When a bilayer of GaSe-type In2SeTe (Se-In-In-Te from the bottom) on GaSe-type In2SeTe (Te-In-In-Se from the bottom) sliding from AbbA BaaB to AbbA CbbC stacking (sites lettered from the bottom, anions in capitals) is calculated with r2SCAN+rVV10 (remark: not checked against measurements), the peak interlayer shear stress (out of AbbA CbbC stacking) is 391 MPa.

We ran ωB97X-D3(BJ) on the gas-phase abstraction Cu(dmap)2 + H → Cu(CH3N(CH3)CH2C(CH3)O)(dmap) + H2 (dmap: 1-dimethylamino-2-propoxide) and found that its length of the first reactant's carbon–hydrogen bond undergoing reaction is 1.12 Å, its Mayer bond index for the C-H bond that reacts in the first reactant is 0.91, its net charge on the Cu atom in reactant 1 by Hirshfeld partitioning is 0.57 e and its Hirshfeld charge of the reaction-site C atom in the first reactant is -0.01 e.

When the gas-phase dissociative ionization e⁻ + Cu(nacnac)(OH2) → Cu(OH2)⁺ + nacnac + 2 e⁻ (nacnac: N,N'-dimethyl-2,4-pentanediiminato) is calculated with ωB97M-V//ωB97X-D3(BJ) (remark: not checked against measurements), the minimum energy thermochemically required for the reaction at 0 K is 9.78 eV.

When vanadium on the Si site in 4H-silicon carbide (space group P6_3mc, No. 186) (4H polytype, charge 0, spin 1/2, on the quasi-cubic site of Si, about Cs symmetry, nucleus: C with 3 Si at 1.86 to 1.89 Å and 1 V at 1.95 Å, 1.95 Å from the atom with the most spin, mean of 3 alike) is calculated with r2SCAN on HSE06 geometries (remark: in a test radical the isotropic part was over 25% off the all-electron value), the A_iso(¹³C) is -15.7 MHz and the axial component b of the carbon-13 hyperfine tensor (A∥ = a + 2b) is 0.85 MHz.

When the first transition state in the aqueous oxidation of the Si-Si bond of SiH2-Si on an edge of a ten-atom cage cut from silicon and capped with H, as on a (100) face (a cluster model of silicon) by H2O2 with F⁻ (3 further explicit waters, etchant at 1 mol/L, its parts already together, multistep oxidation; at this point: Si-O forms and 2 H transfers) is calculated with B3LYP-D4/C-PCM, the internuclear distance of the scissile Si–Si bond to the leaving group is 2.428 Å, the magnitude of the unstable-mode frequency is 341 cm-1, the interatomic distance r(Si-O) for the developing bond is 2.205 Å and the ∠(forming bond, bond to LG) is 176 °.

We ran rev-vdW-DF2 on the dissociation of adsorbed SiH3SiHSiH3 to adsorbed SiH3SiH and SiH3 on Si-terminated TiSi(210) (lattice constants b < c < a) and found that its breaking Si–Si bond length in the transition state is 3.10 Å, its absolute value of the transition-state imaginary frequency, frozen slab is 39 cm-1, its Bader charge on the adsorbate in the transition state (net) is -1.16 e and its zero-point energy correction to the forward activation energy is -0.04 eV.

We ran r2SCAN+rVV10 on the band of the Si-O stretch of OH bonded to Si (mixed with the bend of OH bonded to Si; motion of the slab's own bonds; 7 modes per cell) at the reacting site before the step O-H* + Si(nPr)(OMe)3 → O-Si(OMe)3* + C3H8 on alpha-cristobalite SiO2 (101) surface carrying 4.9 × 10¹⁴ single silanols/cm² (simulation cell of 1.6 nm²) and found that its mean length of the bonds involved in the stretch is 1.630 Å, its interatomic force constant along the bond axis, from the Cartesian Hessian is 26.3 eV/Å² and its portion of the band attributable to the stated motion is 57 %.

When the band of the wag of SH2 bonded to Zn (mixed with the rock of SH2 bonded to Zn; the higher in wavenumber of 2 such; one mode per cell) at the reacting site before the step S-H* + HfCl4 → S-HfCl3* + HCl on H2S/zb-ZnS(110) (one molecule per top-layer Zn, 1/3 dissociated into SH and H) (simulation cell of 1.2 nm²) is calculated with r2SCAN+rVV10, the portion of the band attributable to the stated motion is 67 %.

When interstitial O (charge 0; 0.5 Å into the Si from the interface; nearest its centre are O at 0.0 Å, Si at 1.6 Å and Si at 1.7 Å) in a stack of Si4O5N2 on Si(001) is calculated with PBEsol on HSE06 geometries (remark: atoms' shifts narrowly missed their lab check; one small model of the interface), the initial-state contribution to the defect-induced O 1s binding-energy shift of an atom 3.1 Å from the defect's center is -0.08 eV, the initial-state contribution to the defect-induced O 1s binding-energy shift of an atom 3.2 Å from the defect's center is -0.02 eV, the initial-state contribution to the defect-induced Si 2p binding-energy shift of an atom 3.2 Å from the defect's center is -0.15 eV, the initial-state contribution to the defect-induced O 1s binding-energy shift of an atom 3.3 Å from the defect's center is 0.03 eV, the initial-state Si 2p core-electron binding energy shift (ΔCEBE) induced by the defect on one atom lying 3.4 Å from its centre, the lower in value of 2 classes at that radius is 0.00 eV and the initial-state Si 2p core-level shift (CLS) in binding energy due to the defect for a single atom at 3.4 Å from its centre (higher in value of 2 inequivalent sites there) is 0.15 eV.

When the recoil ejection of H2O from the surface of hydroxylated monoclinic HfO2(001), with 7.6 bridging OH per nm², then modified (added HCl: 5.7 per nm²) (kick along the outward normal to the group H2O as a whole, which has 1 O-Hf bond to the surface and whose O lies 1.14 Å below the highest atom, 1.06 nm² cell at 0 K) is calculated with r2SCAN molecular dynamics (remark: not checked against measurements; may be off, as the trajectory didn't conserve energy well), the outward translational energy of desorbed H2O (estimated, 1.915 eV recoil) is 0.01 eV.

We ran GGA-PBEsol on polar orthorhombic (Pca21) Hf0.75Zr0.25O2 with Ba on 6.25% of the cation sites and compensating vacancies on 3.12% of the O sites (stress-free, one quasi-random Hf23Zr7Ba2O62 cell) (remark: not checked against measurements) and found that its unit-cell edge length a is 5.280 Å, its cell length b is 5.024 Å and its cell parameter c is 5.108 Å.

We ran LAK on r2SCAN geometries on a Zn atom (bonded to 5 O; 3.84 Å from the defect) at an O vacancy (charge 0; the missing O was bonded to 3 In and 1 Ga; nearest metals Ga at 1.7 Å, In at 1.9 Å, In at 2.4 Å, In at 2.9 Å and In at 3.5 Å) in amorphous indium gallium zinc oxide with an atomic ratio of In:Ga:Zn = 10:1:1 (remark: such values missed their lab check; a learned potential made the glass) and found that its zinc-67 quadrupolar coupling C_Q is 15.7 MHz.